Crystal & Space group & Case & Method & Remark & Result \\
\hline
the gas-phase reaction InH2(SMe) → InH + MeSH & - & - & transition-state theory on ωB97M(2)//PBE0-D3(BJ) & not checked against measurements & lg(k∞/s⁻¹) at T = 200 °C -8.5; lg(k∞/s⁻¹) at T = 300 °C -4.7; lg(k∞/s⁻¹) at T = 400 °C -2.0 \\
Hf(NEtMe)4 adsorbed on fluorinated wurtzite ZnO(10-10), with 11.9 F per nm² & - & coverage 0.50 per nm², intact & ωB97M-V//r²SCAN+rVV10 & not checked against measurements; the surface is metastable, as it has a lower form; a bond of the surface opens & ΔE_ads (negative means binding) -2.98 eV \\
cubic NbC & - & r2SCAN-relaxed structure & HSE06 + Boltzmann transport with a constant relaxation time & the same calculation in r2SCAN missed its lab check on Hall coefficients for a constant mean free path & weak-field ordinary Hall coefficient at 295 K -0.968 ×10⁻¹⁰ m³/C \\
AlN & - & B_{Al} center, charge 0, atom: N with 4 Al at 1.87 to 1.88 Å, 3.1 Å from the defect & r²SCAN ΔSCF & such values missed their lab check & N 1s core-level binding energy shift from the defect-free crystal -0.14 eV; initial-state N 1s binding-energy shift with respect to the pristine crystal -0.21 eV; final-state term of the N 1s CLS (referenced to the defect-free bulk) 0.07 eV \\
InGaZnO4 (amorphous, low density, 5.53 g/cm³) & - & O atom (bonded to 2 In and 1 Ga; 3.23 Å from the defect) at interstitial H (charge -1; as a hydroxyl; nearest metals In at 2.5 Å, In at 2.7 Å, Ga at 2.9 Å, In at 3.0 Å and Ga at 3.0 Å) & HSE06 on r²SCAN geometries & such values missed their lab check; a learned potential made the glass; it may ionize in a larger cell; metals trap two of the electrons, and in HSE06 such forms are almost never as stable as charge +1 & nuclear quadrupole coupling constant C_Q of ¹⁷O 5.42 MHz \\
the reaction Al(N(CH3)2)2* + TaBr5* → Al(N(CH3)2)2Br* + TaBr4* on Al-terminated Al3Ta(110) & - & - & harmonic transition-state theory on r²SCAN+rVV10//rev-vdW-DF2 & the same calculation in rev-vdW-DF2 missed its lab check on barriers; only an estimate, as no saddle converged; further bonds break past the saddle & log10 of the site-normalized forward rate constant in s⁻¹ at unit coverages, 200 °C 9.5; log10 of the site-normalized forward rate constant in s⁻¹ at unit coverages, 300 °C 10.0; log10 of the site-normalized forward rate constant in s⁻¹ at unit coverages, 400 °C 10.4; log10 of the reverse rate coefficient in s⁻¹ per surface site at 300 °C, for unit coverages of the reacting species -3.7 \\
amorphous In-Ga-Zn oxide (In:Ga:Zn = 1:1:2) & - & Zn atom (neighbours O at 1.94, 1.98 and 2.12 Å; H at 1.66 Å; nearest metal Zn at 2.89 Å; 1.66 Å from the defect) at an O vacancy holding one H (charge +1; as H on metal; the missing O was bonded to 1 Ga and 2 Zn; nearest metals Zn at 1.7 Å, Zn at 1.8 Å, Ga at 2.6 Å, Zn at 3.1 Å and Ga at 3.2 Å) & LAK on r²SCAN geometries & such values missed their lab check; a learned potential made the glass & C_Q(⁶⁷Zn) 19.9 MHz; EFG asymmetry parameter η 0.67 \\
amorphous In-Ga mixed oxide with a molar In-to-Ga ratio of 1:2 & - & In atom (neighbours O at 2.06, 2.10, 2.31 and 2.32 Å; nearest metal Ga at 3.06 Å; 2.08 Å from the defect) at an O vacancy (charge +1; the missing O was bonded to 2 In and 1 Ga; nearest metals Ga at 1.9 Å, In at 2.1 Å, In at 2.4 Å, Ga at 3.0 Å and Ga at 3.4 Å) & LAK on r²SCAN geometries & a learned potential made the glass; this form is never the stable one in HSE06 & s-orbital spin population in the atom's PAW sphere 0.066 electrons; p contribution to the atom's net spin in its projector augmented-wave (PAW) sphere 0.045 electrons; nd↑ − nd↓ in the atom's PAW sphere 0.005 electrons \\
orthorhombic YPb2 & Cmcm & relaxed using the r2SCAN functional, c the shortest axis and b the longest & r2SCAN & - & vF (Fermi-surface average) 8.71 ×10⁵ m/s \\
cubic CoSi & P213 & V_Si–O complex, O uptake from H2O with H2 evolution, at a site bordered by 1 Si and 3 Co, counting the cost of creating the vacancy by moving one Si to its elemental phase & r²SCAN+rVV10 on rescaled r²SCAN geometries & not checked against measurements & heat of solution without zero-point correction 4.38 eV; zero-point-corrected dissolution energy (zero-point term from r²SCAN) 4.17 eV \\
cubic HfN & Fm-3m & cleavage along the (100) plane, separated between two adjacent mixed Hf–N layers, originally 2.26 Å apart & r²SCAN+rVV10 on r²SCAN geometries & not checked against measurements & relaxed W_sep (1×1 cell, total for the two surfaces) 4.01 J m⁻²; ideal work of separation W_sep to create two unrelaxed surfaces 4.46 J m⁻²; σ_max of the rigid traction–separation curve (estimated at the r²SCAN peak position) 34.9 GPa \\
a 2-atom Ta cluster on Cu(111) & - & lowest form found, unreacted with the surface & RPBE & the same calculation in r2SCAN+rVV10 missed its lab check & cluster binding energy per atom vs. separated adatoms on the surface (positive = bound) 1.22 eV; adatom detachment energy (one atom, final state an isolated adatom) 2.43 eV; ΔE per atom relative to bulk metal 2.93 eV; mean adsorption energy per atom relative to free atoms (positive = exothermic) 4.55 eV \\